Formula; Space group; Case; Method; Remark; Result
NbW3S7Se; Cm; -; HSE12; -; density of electronic states g(E) within roughly 0.4 eV on either side of the Fermi level 0.184 states/eV per atom
SrPtGa; P-6m2; -; SCAN; -; density of electronic states g(E) within roughly 0.4 eV on either side of the Fermi level 0.591 states/eV per atom
NiCu8Al3; C2; Au substituting for Cu (site 5 of 5), 1 in 32; r2SCAN; -; density of electronic states g(E) within roughly 0.4 eV on either side of the Fermi level 0.339 states/eV per atom
Hf3ZrRh2; P4/mmm; -; HSE06; -; density of electronic states g(E) within roughly 0.4 eV on either side of the Fermi level 0.635 states/eV per atom
LaPdGa; P-6m2; Al-on-Ga substitution (AlGa), substituted fraction x = 1/12; TM; -; density of electronic states g(E) within roughly 0.4 eV on either side of the Fermi level 0.800 states/eV per atom
CuZn15; P-6m2; neutral vacancy on the Zn sublattice (VZn) (site 3 of 5), 48 atoms/cell; PBEsol; -; density of electronic states g(E) within roughly 0.4 eV on either side of the Fermi level 0.198 states/eV per atom
Ba5Ca; Amm2; -; PBEsol; -; density of electronic states g(E) within roughly 0.4 eV on either side of the Fermi level 1.607 states/eV per atom
Ba2VS4; P2_1/m; -; HSE12; -; "density of electronic states g(E) within roughly 0.4 eV on either side of the Fermi level 0.000 states/eV per atom; maximum site-projected spin moment 0.950 μB"
TiNbAl2; I-4m2; -; vdW-DF3-opt1; -; density of electronic states g(E) within roughly 0.4 eV on either side of the Fermi level 0.667 states/eV per atom
Hf5AlSn2; C2/c; -; MS-PBEl; -; density of electronic states g(E) within roughly 0.4 eV on either side of the Fermi level 0.819 states/eV per atom
Mo3ReS4Se4; Imm2; Sc substituting for Mo (next to 4 S and 2 Se), 1 in 6; LDA; doubtful: the average over energy may be far from the value at the Fermi level itself, and can even change the other way; density of electronic states g(E) within roughly 0.4 eV on either side of the Fermi level 0.220 states/eV per atom
Cu3AlS4; I-42m; neutral vacancy on the Cu sublattice (VCu) (site 2 of 2), 40 atoms/cell; vdW-DF3-opt2; -; density of electronic states g(E) within roughly 0.4 eV on either side of the Fermi level 0.649 states/eV per atom
In3Al5P6Sb2; Cm; neutral vacancy on the Al sublattice (VAl) (site 5 of 5), 48 atoms/cell; PBEsol; -; density of electronic states g(E) within roughly 0.4 eV on either side of the Fermi level 0.193 states/eV per atom
La2Ir4InGa3; P-4m2; -; optPBE-vdW; -; density of electronic states g(E) within roughly 0.4 eV on either side of the Fermi level 0.488 states/eV per atom
Cu2O3; Cmmm; -; LDA; -; "density of electronic states g(E) within roughly 0.4 eV on either side of the Fermi level 0.684 states/eV per atom; maximum site-projected spin moment 0.000 μB"
Ta2WVS8; Pmm2; P-on-S substitution (P(S)) (next to 1 Ta and 2 V), substituted fraction x = 1/16; rVV10; -; "density of electronic states g(E) within roughly 0.4 eV on either side of the Fermi level 0.493 states/eV per atom; electron spin polarization in an energy window around E_F 2.74 %; net spin magnetic moment per cell 2.897 μB; maximum site-projected spin moment 0.927 μB"